DFT results

PW6B95-D3(BJ)//ωB97X-D3(BJ) run on reactant complex of the gas-phase ligand exchange Zr(N(CH3)2)4 + Zn(C2H5)2 → Zr(N(CH3)2)3(C2H5) + Zn(N(CH3)2)(C2H5), singlet (remark: not checked against measurements) finished: enthalpy at 298 K relative to the separated reactants = -42.9 kJ/mol
r2SCAN ΔSCF on HSE06 geometries run on amorphous ZrO2 on amorphous Al2O3, O atom (bonded to 3 Zr at 2.01 to 2.17 Å; 2.4 Å from the defect's centre; 1.5 Å into the amorphous ZrO2 from the interface) at an O vacancy (charge -1; spin moment 1 μB; 0.1 Å into the amorphous Al2O3 from the interface) in a stack (remark: atoms' shifts narrowly missed their lab check; one small model of the interface; the mean of any spin-split line) finished: core-level O 1s binding-energy shift (relative to the mean line inside the amorphous ZrO2 without the defect) = -0.58 eV
DFT-HSE06 run on monoclinic HfO2 (P21/c), Pd on Hf's site, charge +1, spin 1/2, about C1 symmetry, nucleus: Hf with 7 O at 2.04 to 2.32 Å, 2.32 Å from the atom with the most spin finished: net spin on the atom (in its Voronoi cell) = -0.010 electrons, net p spin on the atom (in its PAW sphere) = -0.001 electrons, net d spin on the atom (in its PAW sphere) = -0.009 electrons
PBEsol on r2SCAN+rVV10 geometries run on a shorted capacitor of polar (Pca21) Hf0.5Zr0.5O2 (111) between Pt(111) electrodes, 6 cation planes thick, ordered alloy, fcc Pt strained to fit the film, abrupt single-domain model, polarization counted from cubic fluorite, with Y in place of all the outermost cations and 1/2 O removed for each outermost cation at its top interface, polarized away from the top interface (remark: not checked against measurements) finished: out-of-plane electric field in the film (negative if it opposes the polarization) = -6.0 MV/cm